Simulation summary

Within r2SCANh, KGe₃As₃ (space group No. 62) is found to have a magnetic moment per atom of 0.00 μ_B/atom.

MgV4O8 (space group Imm2) was studied in r2SCAN+U, where its magnetic moment per atom equals 0.00 μ_B/atom.

Within r2SCAN+rVV10, Ag₂MgSiSe₄ (space group No. 121) is found to have a magnetic moment per atom of 0.00 μ_B/atom.

Within DFT (r2SCAN), cubic perovskite SrSiO₃ is found to have a magnetic moment per atom of 0.00 μ_B/atom.

Within r2SCAN+rVV10, AgCuZnGeSe4 (space group I-4) is found to have a magnetic moment per atom of 0.00 μ_B/atom.

Within r2SCAN+D4, TaWTe₄ (space group No. 31) is found to have a magnetic moment per atom of 0.00 μ_B/atom.

Ca₃Zr₂O₇ (space group No. 139) was studied in DFT (r2SCAN), where its magnetic moment per atom equals 0.00 μ_B/atom.

LuPt₃B (space group No. 99) was studied in DFT (r2SCAN), where its magnetic moment per atom equals 0.00 μ_B/atom.